Calculated properties

* HfCoAl<sub>2</sub>, (001) film, film thickness ~13 Å, plane indexed on the ordered lattice, Sn replacing the outermost Al atoms: PBEsol work function 4.44 eV
* Ca<sub>3</sub>Ga<sub>2</sub>Ge<sub>2</sub>(1 0 0) [Immm], film 10.1 angstroms in thickness: HSEsol work function 3.89 eV
* Ni<sub>8</sub>SnAs<sub>2</sub>(0 0 1) [P-1], film 6.0 angstroms in thickness: r2SCAN work function 4.79 eV
* VCr<sub>5</sub>(0 1 0) [Cmmm], film 18.0 angstroms in thickness: HSE06 work function 4.93 eV
* Ta2Mo3 [R-3m], (0001) surface, 18.5 Å film: HSE06 work function 3.71 eV
* half-Heusler HfRhAs(1 1 0), film 10.6 angstroms in thickness: GAM work function 3.90 eV
* Hf2O [Pnnm], (001) surface, 7.9 Å film: r2SCAN work function 3.35 eV
* La6In2Sb [P-62m], (10-10) surface, 22.6 Å film: LDA work function 3.07 eV
* Y<sub>2</sub>ZnIn, (110) film, t ≈ 8 Å, outermost In atoms replaced with Al: r2SCAN work function 3.68 eV
* Y<sub>2</sub>PtIn, (110) film, thickness ≈ 10 Å, indices referred to the ordered cell: MVS work function 3.40 eV
* CaPd<sub>2</sub>Sn(1 0 0) [Pna2<sub>1</sub>], film 7.5 angstroms in thickness: HSE06 work function 3.41 eV
* SrRu2GeAs [I4mm], (100) surface, 6.3 Å film: r2SCAN+rVV10 work function 4.05 eV
* NiAgF<sub>2</sub>(11-20) [R-3m], film 7.3 angstroms in thickness: AM05 work function 4.31 eV
* Pd<sub>2</sub>CuAl<sub>3</sub>(1 0 1) [P4/mmm], film 8.6 angstroms in thickness: HSE06 (remark: doubtful) work function 4.44 eV
* Hf<sub>5</sub>AlPb<sub>2</sub>, (101) film, t ≈ 7 Å, outermost Pb atoms replaced with Ge: HSE06 work function 3.61 eV
* Ta<sub>5</sub>Ru<sub>6</sub>Pt(0 1 0) [Immm], film 10.2 angstroms in thickness: BEEF-vdW work function 4.39 eV
* Ti<sub>2</sub>Ru<sub>4</sub>PtAl<sub>3</sub>(11-20) [R3m], film 4.3 angstroms in thickness: r2SCAN work function 4.69 eV
* YIr<sub>2</sub>O<sub>6</sub>(11-20) [P-31m], film 7.8 angstroms in thickness: HSE06 (remark: not the ground state; doubtful: this k-mesh is coarse for a metal) work function 5.42 eV
* TiRuSi(1 0 0) [Pnma], film 6.0 angstroms in thickness: r2SCAN work function 4.35 eV
* Ti<sub>5</sub>AlPb<sub>2</sub>(1 0 1) [I4/mcm], film 11.6 angstroms in thickness: EV93 work function 3.39 eV
* FeAu<sub>4</sub>, (101) film, approximately 8 Å thick, {551} in cubic notation, with mercury replacing the outermost gold: PBEsol work function 4.69 eV
* Sc<sub>3</sub>Se, (001) film, t ≈ 8 Å, outermost Sc atoms replaced with In: mBEEF work function 4.01 eV
* In2Al [C2/c], (001) surface, 6.7 Å film: r2SCAN work function 4.12 eV
* Mg<sub>2</sub>CuAl, (0001) film, film thickness ~13 Å, plane indexed on the ordered lattice, Cd replacing the outermost Mg atoms: vdW-DF3-opt2 work function 3.95 eV